Simulation summary

With r2SCAN+rVV10, we obtain for Cs₂SeBr₂F₄ (space group No. 139) a d_NN(Se–F) of 1.94 Å, a d_NN(Se–Br) of 2.61 Å and a d_NN(Cs–F) of 3.35 Å.
With r2SCAN meta-GGA, we obtain for Ba₂LaCu₃O₇ (space group No. 99) a d_NN(Cu–O) of 1.96 Å, a d_NN(La–O) of 2.46 Å and a d_NN(Ba–O) of 2.63 Å.
With r2SCAN meta-GGA, we obtain for Sc₂Ir₅Sn (space group No. 55) a d_NN(Sc–Ir) of 2.70 Å, a minimum Ir–Ir interatomic distance of 2.71 Å and a d_NN(Ir–Sn) of 2.73 Å.
Calculations on Na₄MgU₃N₈ (space group No. 166) with r2SCAN meta-GGA yield a d_NN(U–N) of 2.17 Å, a d_NN(Mg–N) of 2.35 Å and a d_NN(Na–N) of 2.54 Å.
With r2SCAN meta-GGA, we obtain for ScAgGe (space group No. 187) a d_NN(Ag–Ge) of 2.59 Å, a d_NN(Sc–Ge) of 2.87 Å and a d_NN(Sc–Ag) of 2.88 Å.
With r2SCAN meta-GGA, we obtain for Mg₄Cu₃Ag (space group No. 123) a d_NN(Mg–Cu) of 2.71 Å and a d_NN(Mg–Ag) of 2.78 Å.
With r2SCAN+rVV10, we obtain for Bi₂InSe₄Cl (space group No. 12) a d_NN(In–Se) of 2.69 Å, a d_NN(Bi–Se) of 2.81 Å and a d_NN(Bi–Cl) of 3.20 Å.
Calculations on CsRb2Tl3F6 (space group C2/m) with r2SCAN meta-GGA yield a d_NN(Tl–F) of 2.55 Å, a d_NN(Rb–F) of 2.73 Å and a d_NN(Cs–F) of 2.92 Å.
Calculations on Pb₂FePuO₈ (space group No. 65) with r2SCAN meta-GGA yield a d_NN(Fe–O) of 2.03 Å, a d_NN(Pu–O) of 2.12 Å and a d_NN(Pb–O) of 2.16 Å.
With r2SCAN meta-GGA, we obtain for CaAgZn₂Ga₂ (space group No. 164) a d_NN(Zn–Ga) of 2.50 Å, a d_NN(Ag–Zn) of 2.83 Å and a d_NN(Ca–Ga) of 3.17 Å.
With r2SCAN meta-GGA, we obtain for MgPt₅Au₂ (space group No. 139) a d_NN(Mg–Pt) of 2.75 Å, a minimum Pt–Pt interatomic distance of 2.75 Å and a minimum Au–Au interatomic distance of 2.81 Å.
Calculations on Ca₃PtAg₂ (space group No. 65) with r2SCAN meta-GGA yield a d_NN(Ca–Pt) of 3.00 Å and a d_NN(Ca–Ag) of 3.08 Å.
With r2SCAN+U+rVV10, we obtain for RbK₂TiCl₆ (space group No. 1) a d_NN(Ti–Cl) of 2.44 Å, a d_NN(K–Cl) of 3.05 Å and a d_NN(Rb–Cl) of 3.10 Å.
Calculations on Sr₂(OH)₂IBr (space group No. 8) with r2SCAN meta-GGA yield a d_NN(O–H) of 0.96 Å, a d_NN(Sr–O) of 2.45 Å, a d_NN(H–I) of 2.99 Å and a d_NN(H–Br) of 3.09 Å.
With r2SCAN+U, we obtain for Cs₇Cu₆F₁₉ (space group No. 14) a d_NN(Cu–F) of 1.87 Å and a d_NN(Cs–F) of 2.97 Å.
Calculations on LaSnSb2 (space group P4/mmm) with r2SCAN+rVV10 yield a d_NN(La–Sb) of 3.34 Å and a d_NN(Sn–Sb) of 3.34 Å.